Calculated properties

transition-state theory on optB88-vdW//r²SCAN+rVV10 predicts that trimethoxy(propyl)silane adsorbed on Co (0001), bare (lateral cell area: 1.47 nm²) (remark: not checked against measurements) has a Arrhenius activation energy of molecular desorption (250 °C) of 1.26 eV, a log10 of the rate constant of molecular desorption in s⁻¹ (150 °C) of 4.9, a log10 of the rate constant of molecular desorption in s⁻¹ (250 °C) of 7.8, a log10 of the rate constant of molecular desorption in s⁻¹ (350 °C) of 9.7 and a log10 of the rate constant of molecular desorption in s⁻¹ (450 °C) of 11.1.

ωB97M-V//r²SCAN+rVV10 gives the reaction O-H* + HfCpCl3 → O-Hf(C5H5)Cl2* + HCl (HfCpCl3 = trichloro(cyclopentadienyl)hafnium) at a full inhibitor layer of aniline (bound by aniline + OH* → C6H6N* + H2O; 4.2 per nm²), less one molecule per cell, on non-crystalline HfO2 with 6.7 surface OH groups per square nanometer (lateral cell area: 1.19 nm²) (remark: not checked against measurements; one patch of a glass that a learned potential made; other bonds change too) a reaction energy (from the separated reactants to the separated products) of 0.19 eV.

transition-state theory on optB88-vdW//r²SCAN+rVV10 gives the reaction SiH3(NSi2H6) → SiH3* + NSi2H6* at a full inhibitor layer of aniline (bound by aniline → C6H6N* + ½ H2; 5.4 per nm²), less one molecule per cell, on Cu (111), bare (in-plane cell area 1.48 nm², pressure of the gas 10 Pa) (remark: not checked against measurements; includes a rearrangement of the surface; other bonds change too; the inhibitors move aside, over an unknown barrier; the product can fall back, so it assumes a further step that takes 1 s; with estimated vibrations) a log10 of the net rate per site in s⁻¹, ignoring competing reactions (150 °C) of -21.7, a log10 of the net rate per site in s⁻¹, ignoring competing reactions (250 °C) of -20.4 and a log10 of the net rate per site in s⁻¹, ignoring competing reactions (350 °C) of -19.6.

transition-state theory on rev-vdW-DF2//r²SCAN+rVV10 gives the reaction InMe3 → InMe2* + Me* (InMe3 = trimethylindium) at a full inhibitor layer of butanethiol (bound by BuSH → C4H9S* + ½ H2; 5.6 per nm²), less one molecule per cell, on clean TiN(100) (in-plane cell area 1.78 nm², pressure of the gas 10 Pa) (remark: not checked against measurements; from a constrained structure, not a true saddle; its electronic state is in doubt; the inhibitors move aside, over an unknown barrier; the reference layer relaxed to a lower form; the top may be a constrained point on the way into the layer; with estimated vibrations) a log10 of the rate constant of the reaction from the adsorbed state in s⁻¹ (250 °C) of 0.8.